DFT results

formula	symmetry	case	method	remark	result
Sc<sub>5</sub>Ga<sub>2</sub>Te	Fmmm	neutral vacant Ga site, 32 atoms/cell	DFT (LDA)	-	near-Fermi-level density of states (DOS, window half-width ≈ 0.4 eV) 1.221 states/eV per atom
Cr<sub>2</sub>CoB<sub>2</sub>	P4/mbm	neutral vacant Co site, 40 atoms/cell	DFT-r2SCAN	-	near-Fermi-level density of states (DOS, window half-width ≈ 0.4 eV) 0.529 states/eV per atom; spin polarization around the Fermi energy 47.23 %; cell spin magnetic moment 34.58 μ_B; maximum local spin moment 1.752 μ_B
Pt<sub>5</sub>NiAs	Pmmm	-	optPBE-vdW	-	near-Fermi-level density of states (DOS, window half-width ≈ 0.4 eV) 1.107 states/eV per atom; maximum local spin moment 0.647 μ_B
LaNi<sub>3</sub>GaB	P-31m	-	OFR2	-	near-Fermi-level density of states (DOS, window half-width ≈ 0.4 eV) 0.645 states/eV per atom
Ta4NiAl	P4/mcc	-	r2SCAN+SOC	-	near-Fermi-level density of states (DOS, window half-width ≈ 0.4 eV) 0.692 states/eV per atom
BaZnGe<sub>3</sub>	I4mm	Al-for-Zn substitution, on 1 of 5 sublattice sites	BEEF-vdW	-	near-Fermi-level density of states (DOS, window half-width ≈ 0.4 eV) 0.324 states/eV per atom
LiNiH<sub>3</sub>	Pm-3m	neutral vacant H site, 40 atoms/cell	DFT (LDA)	doubtful	near-Fermi-level density of states (DOS, window half-width ≈ 0.4 eV) 0.166 states/eV per atom
beta-Hg	I4/mmm	-	DFT-HSE06	doubtful	near-Fermi-level density of states (DOS, window half-width ≈ 0.4 eV) 0.187 states/eV per atom
Nb6CN5	P-6m2	Bi substituting for Nb (site 1 of 3), 1 in 24	DFT-HSE06	-	near-Fermi-level density of states (DOS, window half-width ≈ 0.4 eV) 0.215 states/eV per atom
Ta3W13	Amm2	neutral C interstitial, 32-atom cell	HSE12s	-	near-Fermi-level density of states (DOS, window half-width ≈ 0.4 eV) 0.301 states/eV per atom
Heusler MnCo2Si	Fm-3m	Ir substituting for Mn, 1 in 8	DFT-r2SCAN	-	near-Fermi-level density of states (DOS, window half-width ≈ 0.4 eV) 0.358 states/eV per atom; spin polarization around the Fermi energy 46.21 %; cell spin magnetic moment 39.24 μ_B; maximum local spin moment 3.199 μ_B
ordered AlP<sub>0.8</sub>Sb<sub>0.2</sub>	R3m	-	DFT-PBEsol	-	near-Fermi-level density of states (DOS, window half-width ≈ 0.4 eV) 0.063 states/eV per atom
MoSn<sub>3</sub>S<sub>4</sub>Te<sub>4</sub>	Cm	neutral antisite Mo on the Te sublattice (3-fold site), 24 atoms/cell	HISS	-	near-Fermi-level density of states (DOS, window half-width ≈ 0.4 eV) 0.245 states/eV per atom
rock salt ScSe	-	Nb-for-Sc substitution, on 1 of 16 sublattice sites	DFT-r2SCAN	-	near-Fermi-level density of states (DOS, window half-width ≈ 0.4 eV) 0.596 states/eV per atom
VTiTaC3	P3m1	neutral C vacancy (next to 3 Ta and 3 Ti), 24-atom cell	DFT-HSE06	-	near-Fermi-level density of states (DOS, window half-width ≈ 0.4 eV) 0.302 states/eV per atom
Ta<sub>5</sub>B<sub>2</sub>P	Fmmm	-	r2SCAN+SOC	-	near-Fermi-level density of states (DOS, window half-width ≈ 0.4 eV) 0.188 states/eV per atom
HfPtAl	P31m	neutral vacant Al site, 27 atoms/cell	DFT-HSE06	-	near-Fermi-level density of states (DOS, window half-width ≈ 0.4 eV) 0.341 states/eV per atom
ScFe<sub>6</sub>Sn<sub>6</sub>	P6/mmm	-	SCAN+rVV10	-	near-Fermi-level density of states (DOS, window half-width ≈ 0.4 eV) 0.472 states/eV per atom; spin polarization around the Fermi energy -20.33 %; maximum local spin moment 2.524 μ_B
TaMnIrRh	I-4m2	neutral antisite Rh on the Ir sublattice, 32 atoms/cell	HISS	-	near-Fermi-level density of states (DOS, window half-width ≈ 0.4 eV) 0.356 states/eV per atom; cell spin magnetic moment 0.000 μ_B; maximum local spin moment 4.322 μ_B
Ni3Ti-type TiPt<sub>3</sub>	-	In-for-Ti substitution (site 1 of 2), on 1 of 8 sublattice sites	DFT-PBEsol	doubtful: the average over energy may be far from the value at the Fermi level itself, and can even change the other way	near-Fermi-level density of states (DOS, window half-width ≈ 0.4 eV) 0.505 states/eV per atom
TiMoSi	Pnma	neutral antisite Mo on the Ti sublattice, 24 atoms/cell	DFT-r2SCAN	-	near-Fermi-level density of states (DOS, window half-width ≈ 0.4 eV) 0.550 states/eV per atom
WAl<sub>3</sub>	Pmm2	neutral vacant Al site (site 1 of 3), 32 atoms/cell	DFT-HSE06	-	near-Fermi-level density of states (DOS, window half-width ≈ 0.4 eV) 0.284 states/eV per atom
CuAl2-type FeGe<sub>2</sub>	-	Hf-for-Fe substitution, on 1 of 8 sublattice sites	DFT-r2SCAN	-	near-Fermi-level density of states (DOS, window half-width ≈ 0.4 eV) 0.383 states/eV per atom; spin polarization around the Fermi energy -8.79 %; maximum local spin moment 2.256 μ_B
ordered Hf<sub>0.5</sub>Zr<sub>0.5</sub>GeAs	P4mm	neutral vacant As site (5-fold site), 24 atoms/cell	DFT-HSE06	-	near-Fermi-level density of states (DOS, window half-width ≈ 0.4 eV) 0.306 states/eV per atom
In<sub>3</sub>PSb<sub>2</sub>	P-3m1	Ge-for-P substitution, on 1 of 4 sublattice sites	WC	-	near-Fermi-level density of states (DOS, window half-width ≈ 0.4 eV) 0.526 states/eV per atom
Sr<sub>3</sub>Zr<sub>2</sub>RuO<sub>9</sub>	P4/mmm	Ca-for-Sr substitution (site 1 of 2), on 1 of 6 sublattice sites	DFT-r2SCAN	-	near-Fermi-level density of states (DOS, window half-width ≈ 0.4 eV) 0.132 states/eV per atom; spin polarization around the Fermi energy -82.08 %; cell spin magnetic moment 4.08 μ_B; maximum local spin moment 1.267 μ_B
Zr<sub>2</sub>Ta<sub>2</sub>AlC<sub>3</sub>	P3m1	B-for-C substitution (site 4 of 6), on 1 of 24 sublattice sites	optPBE-vdW	-	near-Fermi-level density of states (DOS, window half-width ≈ 0.4 eV) 0.324 states/eV per atom
Hf<sub>3</sub>Co<sub>2</sub>Ga<sub>4</sub>	P-6	Sn-for-Ga substitution (9-fold site), doped with 12.5% tin	DFT-PBEsol	-	near-Fermi-level density of states (DOS, window half-width ≈ 0.4 eV) 0.460 states/eV per atom
Pd12Ag3Ge	P4/mmm	-	DFT-r2SCAN	-	near-Fermi-level density of states (DOS, window half-width ≈ 0.4 eV) 0.848 states/eV per atom
Ti<sub>2</sub>Sn	P6<sub>3</sub>/mmc	Hf-for-Ti substitution (14-fold site), on 1 of 24 sublattice sites	vdW-DF2	-	near-Fermi-level density of states (DOS, window half-width ≈ 0.4 eV) 0.947 states/eV per atom
LaRh6Se8	R-3	neutral Se-on-Rh antisite, 30-atom cell	r2SCAN-L	-	near-Fermi-level density of states (DOS, window half-width ≈ 0.4 eV) 0.453 states/eV per atom
CaHfNi<sub>2</sub>	P4/mmm	Cd-for-Ca substitution, doped with 12.5% cadmium	optPBE-vdW	-	near-Fermi-level density of states (DOS, window half-width ≈ 0.4 eV) 0.637 states/eV per atom